| formula | space group | theory | result |
|---|---|---|---|
| CaGeIrSi₂ | I4mm, no. 107 | r2SCAN | interband contribution to ε2 at 3 eV 12; interband contribution to ε2 at 5 eV 8.5 |
| As₂Mg₂NiRu | Ibam, no. 72 | r2SCAN | interband contribution to ε2 at 0.5 eV 38; interband contribution to ε2 at 0.75 eV 24; interband contribution to ε2 at 1 eV 21; interband contribution to ε2 at 1.25 eV 21; interband contribution to ε2 at 1.5 eV 11; interband contribution to ε2 at 2 eV 9.0 |
| BaSrMgRh | R3m | r2SCAN+rVV10 | interband contribution to ε2 at 0.5 eV 37; interband contribution to ε2 at 0.75 eV 33; interband contribution to ε2 at 1 eV 23; interband contribution to ε2 at 1.25 eV 19; interband contribution to ε2 at 1.5 eV 17; interband contribution to ε2 at 2 eV 10 |
| In₂IrMg₈ | Immm, no. 71 | r2SCAN | interband contribution to ε2 at 0.5 eV 80; interband contribution to ε2 at 0.75 eV 40; interband contribution to ε2 at 1 eV 23; interband contribution to ε2 at 1.25 eV 18; interband contribution to ε2 at 1.5 eV 28; interband contribution to ε2 at 2 eV 30 |
| NbRh₂V | P4/mmm, no. 123 | r2SCAN | interband contribution to ε2 at 0.5 eV 83; interband contribution to ε2 at 0.75 eV 53; interband contribution to ε2 at 1 eV 39; interband contribution to ε2 at 1.25 eV 39; interband contribution to ε2 at 1.5 eV 36; interband contribution to ε2 at 2 eV 33 |
| Ag₄Au₃ | C2/m, no. 12 | r2SCAN | interband contribution to ε2 at 0.5 eV 86; interband contribution to ε2 at 0.75 eV 50; interband contribution to ε2 at 1 eV 23; interband contribution to ε2 at 1.25 eV 11; interband contribution to ε2 at 1.5 eV 6.0; interband contribution to ε2 at 2 eV 2.6 |
| ordered Hf₀.₂Zr₀.₈Co | P4/mmm, no. 123 | r2SCAN | interband contribution to ε2 at 3 eV 19; interband contribution to ε2 at 5 eV 12 |
| Ca₂Rh₁₂Si₇ | P6̄, no. 174 | r2SCAN | interband contribution to ε2 at 0.5 eV 81; interband contribution to ε2 at 0.75 eV 49; interband contribution to ε2 at 1 eV 41; interband contribution to ε2 at 1.25 eV 38; interband contribution to ε2 at 1.5 eV 30; interband contribution to ε2 at 2 eV 22 |
| SrLaMn2O6 | I-42m | r2SCAN+U | interband contribution to ε2 at 3 eV 1.1; interband contribution to ε2 at 5 eV 5.8 |
| Ca₂P₃PdZn₂ | P6₃/mmc, no. 194 | r2SCAN | interband contribution to ε2 at 3 eV 13; interband contribution to ε2 at 5 eV 9.7 |
| AuHf₆Sb₂ | P6̄2m, no. 189 | r2SCAN | interband contribution to ε2 at 0.5 eV 34; interband contribution to ε2 at 0.75 eV 30; interband contribution to ε2 at 1 eV 27; interband contribution to ε2 at 1.25 eV 28; interband contribution to ε2 at 1.5 eV 29; interband contribution to ε2 at 2 eV 20 |
| AgGe₃Y₂ | Fmmm, no. 69 | r2SCAN | interband contribution to ε2 at 0.5 eV 50; interband contribution to ε2 at 0.75 eV 26; interband contribution to ε2 at 1 eV 21; interband contribution to ε2 at 1.25 eV 27; interband contribution to ε2 at 1.5 eV 28; interband contribution to ε2 at 2 eV 23 |
| NbPt9Ga2 | P4/mmm | r2SCAN | interband contribution to ε2 at 3 eV 23; interband contribution to ε2 at 5 eV 7.7 |
| AlPt₂SiY | P4/nmm, no. 129 | r2SCAN | interband contribution to ε2 at 0.5 eV 98; interband contribution to ε2 at 0.75 eV 44; interband contribution to ε2 at 1 eV 27; interband contribution to ε2 at 1.25 eV 16; interband contribution to ε2 at 1.5 eV 12; interband contribution to ε2 at 2 eV 9.0 |
| As₂PSn₃ | I4/mmm, no. 139 | r2SCAN | interband contribution to ε2 at 0.5 eV 8.0; interband contribution to ε2 at 0.75 eV 3.0; interband contribution to ε2 at 1 eV 2.1; interband contribution to ε2 at 1.25 eV 3.7; interband contribution to ε2 at 1.5 eV 12; interband contribution to ε2 at 2 eV 53 |
| RbTlSb | C2/m | r2SCAN+rVV10 | interband contribution to ε2 at 3 eV 14; interband contribution to ε2 at 5 eV 4.6 |
| La3GeN | P4/mbm | r2SCAN+rVV10 | interband contribution to ε2 at 0.5 eV 26; interband contribution to ε2 at 0.75 eV 23; interband contribution to ε2 at 1 eV 16; interband contribution to ε2 at 1.25 eV 16; interband contribution to ε2 at 1.5 eV 16; interband contribution to ε2 at 2 eV 13 |
| Mg2AgGa3 | Pmm2 | r2SCAN | interband contribution to ε2 at 0.5 eV 59; interband contribution to ε2 at 0.75 eV 41; interband contribution to ε2 at 1 eV 33; interband contribution to ε2 at 1.25 eV 29; interband contribution to ε2 at 1.5 eV 31; interband contribution to ε2 at 2 eV 33 |
| Ni₄P₂Zr | P4₂/mnm, no. 136 | r2SCAN | interband contribution to ε2 at 3 eV 11; interband contribution to ε2 at 5 eV 8.9 |
| AlNi₂ | C2/m, no. 12 | r2SCAN | interband contribution to ε2 at 0.5 eV 50; interband contribution to ε2 at 0.75 eV 41; interband contribution to ε2 at 1 eV 36; interband contribution to ε2 at 1.25 eV 36; interband contribution to ε2 at 1.5 eV 27; interband contribution to ε2 at 2 eV 18 |
| P₃Sc₄Se | Cmmm, no. 65 | r2SCAN | interband contribution to ε2 at 0.5 eV 2.3; interband contribution to ε2 at 0.75 eV 0.60; interband contribution to ε2 at 1 eV 1.7; interband contribution to ε2 at 1.25 eV 4.1; interband contribution to ε2 at 1.5 eV 7.2; interband contribution to ε2 at 2 eV 8.3 |
| Ba3Au4Bi4 | Immm | r2SCAN+rVV10 | interband contribution to ε2 at 3 eV 9.6; interband contribution to ε2 at 5 eV 7.0 |
| Ba₂Bi₂O₅ | P4/mmm, no. 123 | r2SCAN | interband contribution to ε2 at 0.5 eV 0.06; interband contribution to ε2 at 0.75 eV 1.6; interband contribution to ε2 at 1 eV 1.1; interband contribution to ε2 at 1.25 eV 0.94; interband contribution to ε2 at 1.5 eV 0.97; interband contribution to ε2 at 2 eV 3.5 |
| InTi₂V₂ | I4/mmm, no. 139 | r2SCAN | interband contribution to ε2 at 0.5 eV 26; interband contribution to ε2 at 0.75 eV 29; interband contribution to ε2 at 1 eV 34; interband contribution to ε2 at 1.25 eV 33; interband contribution to ε2 at 1.5 eV 31; interband contribution to ε2 at 2 eV 24 |